DFT results

1. tetragonal ZnMgSe2 (P-4m2, tetragonal), superlattice period 3 + 3: HSE computed band gap 2.87 eV
2. L21 InPd2Hf: HSE computed band gap 0.00 eV; vs measured: band gap = 0 eV (Heusler, a metal, no gap)
3. monoclinic In2GaAlP3Bi (Cm, monoclinic): OFR2 (remark: doubtful: the gap is so narrow that the bands may be crossed or inverted) computed band gap 0.03 eV
4. Ti4AuIn3 (P4/mmm), on the lattice of Zr4AuIn3: GGA-PBEsol computed band gap 0.00 eV
5. cubic GaAuTi (F-43m, cubic), ε_biax = -3.6% in the (001) plane: TPSSh computed band gap 0.87 eV
6. monoclinic AlGa3N3Sb (Cm, monoclinic): BEEF-vdW computed band gap 0.00 eV
7. PbHgSn2Se4 (C2/m): LDA computed band gap 0.00 eV
8. rhombohedral Bi2BeK3Cs (R3m, rhombohedral): HSE computed band gap 1.09 eV